Within DFT (PBEsol), cesium copper titanium nitride (CsCuTiN2) in P-4m2 is found to have a hole conductivity effective mass (directional harmonic mean) of 1.286 m₀.

tin hafnium oxide (SnHf3O8) in P3m1 was studied in DFT (PBEsol), where its hole conductivity effective mass (directional harmonic mean) equals 1.701 m₀.

Within rev-vdW-DF2, W2SeTe3 in Imm2 (remark: doubtful) is found to have a hole conductivity effective mass (directional harmonic mean) of 0.538 m₀.

Within rev-vdW-DF2, WO2Br2 in Pmma (+0.5% uniaxial strain along [100]) is found to have a hole conductivity effective mass (directional harmonic mean) of 1.175 m₀, a strain energy per atom of 0.367 meV/atom and an applied uniaxial stress (σ > 0 for tension) of 1.052 GPa.

Within DFT (LDA), Al3InGaN5 in R3m (remark: doubtful) is found to have a hole conductivity effective mass (directional harmonic mean) of 1.263 m₀.

cubic hafnium(IV) nitride was studied in DFT (PBEsol), where its hole conductivity effective mass (directional harmonic mean) equals 0.576 m₀.

Rb2Sn2O3 in R-3m (+1% biaxial strain in the (0001) plane, other dimensions held) was studied in AM05 (remark: doubtful: the differences between the cells may be largely numerical noise or rounding), where its hole conductivity effective mass (directional harmonic mean) equals 0.258 m₀.

Within DFT (PBE), barium phosphide (Ba3P4) in Fdd2 is found to have a hole conductivity effective mass (directional harmonic mean) of 0.902 m₀.

yttrium scandium nitride (YScN2) in P4/mmm was studied in DFT (r2SCAN), where its hole conductivity effective mass (directional harmonic mean) equals 0.364 m₀.

Within GLLB-SC, yttrium gallium aluminum nitride (YGaAl4N6) in Cm (remark: doubtful) is found to have a hole conductivity effective mass (directional harmonic mean) of 4.057 m₀.

Within DFT (PBE), 4H-silicon (+2% biaxial strain in the (11-20) plane) is found to have a hole conductivity effective mass (directional harmonic mean) of 0.265 m₀, a strain energy per atom of 9.985 meV/atom and a direction-averaged in-plane stress σip (positive for tension) of 3.883 GPa. As measured, unstrained Si (phase not stated) has a hole mass of 0.16 m_e (lowest hole mass).

ordered GeS0.5Se0.5 in P2_1/m (-2.4% uniaxial strain along [100]) was studied in DFT (PBEsol), where its hole conductivity effective mass (directional harmonic mean) equals 0.496 m₀.

Within DFT (PBE), Al3Ga2P3As2 in Cm (-1.5% biaxial strain in the (100) plane) is found to have a hole conductivity effective mass (directional harmonic mean) of 0.246 m₀, a strain energy per atom of 4.993 meV/atom and a direction-averaged in-plane stress σip (positive for tension) of -2.420 GPa.

Within DFT (PBE), indium aluminum phosphide (InAl5P6) in Cm is found to have a hole conductivity effective mass (directional harmonic mean) of 0.409 m₀.

orthorhombic tridymite (SiO2) in C2221 (-1.5% uniaxial strain along [010]) was studied in DFT (PBE) (remark: doubtful), where its hole conductivity effective mass (directional harmonic mean) equals 2.250 m₀.

Within PBEsol+U, Ca2ZrTiO6 in P4/mmm (remark: doubtful) is found to have a hole conductivity effective mass (directional harmonic mean) of 1.436 m₀.